First-principles data

## NbTc₂Sb (Fm-3m)
r²SCAN+rVV10 results
volume: 16.1 Å³/atom

## Y₄Pt₇Al₆ (Im-3m)
PBE results
formation energy: -1.13 eV/atom